Calculated properties

compound  space group  system  theory  remark  density of states within about 0.2 eV of the Fermi level [states/eV per atom]
corundum-type Ti2O3  R-3c  +1% biaxial strain in the (10-10) plane  PBEsol  doubtful  0.430